{"compound": "ordered In₀.₇₅Al₀.₂₅As", "space_group": "#38", "method": "LAK", "remark": "doubtful: it includes the strain energy of another functional's geometry", "ΔE relative to the Cm ordered structure (42% unlike pairs) [meV/atom]": 6.447}